[r2SCAN meta-GGA] tetragonal CaIr2Nb2 [I4/mmm]: bulk modulus B_0 = 157 GPa
[DFT (PBEsol)] trigonal Ba3Fe2NbO9 [P-3m1]: bulk modulus B_0 = 160 GPa
[PET-OMat-S (machine-learned potential)] Pt4Pd5Ge4 [I4/m]: bulk modulus B_0 = 147 GPa
[DFT (PBEsol)] orthorhombic NiRu3Si3Zr2 [Amm2]: bulk modulus B_0 = 210 GPa
[MEAM (force field)] orthorhombic Al5Pd6 [Immm]: bulk modulus B_0 = 144 GPa
[PET-OMAD-S+D3(BJ) (machine-learned potential)] monoclinic Sb5ScSe6Te3 [Cm]: bulk modulus B_0 = 47 GPa
[SevenNet-l3i5 (machine-learned potential)] orthorhombic AlLaMgNi [Cmc21]: bulk modulus B_0 = 58 GPa
[DFT (PBEsol)] trigonal Rh2Sc3 [P-3m1]: bulk modulus B_0 = 111 GPa
[PET-OMat-S+D3(BJ) (machine-learned potential)] Cs2Ge3Te5 [C2/m]: bulk modulus B_0 = 19 GPa
[DFT (PBEsol)] monoclinic ordered Si0.5Ge0.4Sn0.1 [C2]: bulk modulus B_0 = 77 GPa
[DFT (PBEsol)] tetragonal AlGaSe4Te [I-4]: bulk modulus B_0 = 24 GPa
[HISS] cubic Ba3F8Ra [Pm-3m]: bulk modulus B_0 = 60 GPa
[DFT (PBEsol)] monoclinic Ca3HfN6Zr2 [C2/m]: bulk modulus B_0 = 177 GPa
[MACE-MPA-0 (machine-learned potential)] orthorhombic Ag2AlGaO8Zn4 [Amm2]: bulk modulus B_0 = 115 GPa
[DFT (PBEsol)] monoclinic Ge2Sc2Se5 [Cm]: bulk modulus B_0 = 54 GPa
[MACE-MPA-0 (machine-learned potential)] tetragonal CuTiZr [P4/nmm]: bulk modulus B_0 = 102 GPa